## Al on Si's site near the interface of nitrided SiO2 on the polar faces of 4H-SiC, 0.5 Å into 4H-SiC from interface 1, Si face (0001) of 4H-SiC against nitrided SiO2
HISS results
remark: one site in one model; the same calculation in HSE06 missed its lab check
position of the 0/-1 charge transition level relative to the valence-band maximum of 4H-SiC: 0.37 eV